Calculated properties

| formula | space group | system | method | remark | result |
|---|---|---|---|---|---|
| Bi2Ti3O9 | Cc, no. 9 | - | r²SCANh | without LO-TO splitting | top optical phonon 947 cm-1 |
| Pb2Lu2O5 | P-4m2, no. 115 | - | a search for other structures (r²SCAN, from learned potentials' guesses) | - | height above the crystal of the lowest other structure that a search finds -76 meV per atom |
| YZnGa2 (1 1 0) surface | Cmcm, no. 63 | - | DFT-r2SCAN | - | work function 3.41 eV |
| IrB | P-6m2, no. 187 | - | DFT-PBEsol | - | net moment 0.00 μB/atom |
| Ti3V2O9 | C2/c, no. 15 | - | Boltzmann equation in r²SCAN+U | - | share of the lattice thermal conductivity that is tunnelling between modes at 300 K by the Boltzmann equation in r2SCAN+U 14.56 %; mean width of the phonons, as a share of their frequency, at 300 K by the Boltzmann equation in r2SCAN+U 2.43 % |
| ordered ZnSnSb0.5As1.5 | C2, no. 5 | - | r²SCAN+rVV10 | - | shear modulus 33 GPa; Young's modulus 84 GPa |
| MgPdAs | I4/mmm, no. 139 | - | DFT-r2SCAN | - | energy of formation -0.39 eV/atom |
| RuTe2 | Pnnm, no. 58 | temperature: 300, grain: 50 | Boltzmann equation in PET-MAD, on a structure that the potential relaxed and DFT didn't | - | share of the lattice thermal conductivity that is tunnelling between modes at 300 K by the Boltzmann equation in a learned potential 0.29 %; share of the heat-carrying phonons' scattering that is by four-phonon collisions at 300 K by the Boltzmann equation in a learned potential 6.6 %; free path beyond which half of the heat is carried at 300 K by the Boltzmann equation in a learned potential 54.9 nm; lattice thermal conductivity along a at 300 K by the Boltzmann equation in a learned potential 17.74 W/(m K); lattice thermal conductivity along b at 300 K by the Boltzmann equation in a learned potential 18.00 W/(m K); lattice thermal conductivity along c at 300 K by the Boltzmann equation in a learned potential 21.75 W/(m K) |
| La2ScAlO6 | R-3, no. 148 | - | DFT-r2SCAN | - | computed band gap 4.88 eV |
| Sc5HfIr12Al6 | P-3m1, no. 164 | - | DFT-r2SCAN | - | net moment 0.00 μB/atom |
| BaSr2SbN | P6_3/mmc, no. 194 | gap: HSE06 | Meep, on r²SCAN with the gap of HSE06 | - | mask's difference in best focus between two pitches 11.1 nm; contrast of the mask's dense lines 94.7 % |
| RbSr10SnSb9 | Iba2, no. 45 | temperature: 300 | DFT-r2SCAN | - | share of the heat-carrying phonons' scattering that is by four-phonon collisions at 300 K by the Boltzmann equation in r2SCAN 11.9 %; free path beyond which half of the heat is carried at 300 K by the Boltzmann equation in r2SCAN 13.2 nm |
| CsB12N12(N3) | P1, no. 1 | - | DFT-r2SCAN | - | shear modulus 62 GPa; Young's modulus 151 GPa |
| CsNdCuTe3 (1 3 2) surface | Cmcm, no. 63 | - | r²SCAN+rVV10 | - | work function 4.58 eV |
| ScTiH4 | P4/mmm, no. 123 | - | DFT-r2SCAN | - | net moment 0.00 μB/atom |
| NaCu3TiSe4 | P-43m, no. 215 | temperature: 300 | DFT-r2SCAN | - | lattice thermal conductivity in its best direction at 300 K by the Boltzmann equation in r2SCAN 1.59 W/(m K); mean lattice thermal conductivity with one isotope of each element at 300 K by the Boltzmann equation in r2SCAN 1.60 W/(m K); share of the heat-carrying phonons' scattering that is by four-phonon collisions at 300 K by the Boltzmann equation in r2SCAN 15.1 %; free path beyond which half of the heat is carried at 300 K by the Boltzmann equation in r2SCAN 12.0 nm; lattice thermal conductivity along a at 300 K by the Boltzmann equation in r2SCAN 1.59 W/(m K); lattice thermal conductivity along b at 300 K by the Boltzmann equation in r2SCAN 1.59 W/(m K) |